Simulation summary

- a-InGaZnO4 at a low density of 5.24 g/cm³, O atom (bonded to 1 In, 1 Ga and 1 Zn; 2.11 Å from the defect) at an O vacancy (charge +2; the missing O was bonded to 2 In, 1 Ga and 1 Zn; nearest metals Zn at 1.9 Å, Ga at 2.0 Å, In at 2.3 Å, In at 3.1 Å and In at 3.6 Å): LAK on r2SCAN geometries (remark: such values missed their lab check; a learned potential made the glass; includes a lasting rearrangement of the glass) C_Q (e²qQ/h) of ¹⁷O 4.28 MHz